First-principles data

Compound; System; Theory; Remark; Lower principal strain of the electrode to fit the film (positive if tensile) [%]; Higher principal strain of the electrode to fit the film (positive if tensile) [%]
wurtzite Al0.67Sc0.33N(0001) film sandwiched between two Mo(110) electrodes under short-circuit boundary conditions; monodomain layer 8 cation planes thick, lower-fraction cation ordered into zigzag chains, abrupt junctions, bcc Mo strained to be commensurate with the layer; r2SCAN+rVV10; not checked against measurements; -4.3; 3.6
(001)-oriented o-Hf0.5Zr0.5O2 (Pca2_1) between two shorted SrVO3(001) electrodes terminated by SrO planes; 8 cation planes thick, ordered alloy, cubic perovskite SrVO3 strained to fit the film, abrupt single-domain model, polarization counted from cubic fluorite; r2SCAN+rVV10; not checked against measurements; -6.8; -2.9
wurtzite-phase Al0.67Sc0.33N (0001) layer between two grounded Zr (0001) contacts; hcp zirconium contacts strained to fit a film 8 cation layers thick, ordered alloy with the less common cation in zigzag chains, single polarization domain; r2SCAN+rVV10; not checked against measurements; 0.6; 1.1
a shorted capacitor of polar (Pca21) ZrO2 (111) between Ni(111) electrodes; 6 cation planes thick, fcc Ni strained to fit the film, abrupt single-domain model, polarization counted from cubic fluorite; r2SCAN+rVV10; not checked against measurements; -2.6; 0.0
short-circuited RhAl(001)/wz-Al0.67Sc0.33N(0001)/RhAl(001) heterostructure with each electrode terminated by its Rh plane; 8 cation layers thick, ordered alloy with zigzag minority-cation chains, CsCl-type RhAl strained to match the film, abrupt interfaces, single domain; r2SCAN+rVV10; not checked against measurements; -5.3; -1.1
short-circuited Ir(111)/Hf0.5Zr0.5O2(111)/Ir(111) capacitor with the film in the ferroelectric Pca2_1 phase; 4 cation layers thick, ordered alloy, fcc Ir strained to match the film, abrupt interfaces, single domain, polarization relative to cubic fluorite; r2SCAN+rVV10; not checked against measurements; -0.8; 1.8
tetragonal P4mm KNbO3(001) ferroelectric capacitor with Ir(001) electrodes under short-circuit boundary conditions; 17 cation planes thick, ending in NbO2, fcc Ir strained to fit the film, abrupt single-domain model; r2SCAN+rVV10; not checked against measurements; 3.2; 3.2
a shorted capacitor of wurtzite GaN (0001) between B-ended TiB2(0001) electrodes; 8 cation planes thick, AlB2-type TiB2 strained to fit the film, abrupt single-domain model; r2SCAN+rVV10; not checked against measurements; 5.2; 5.2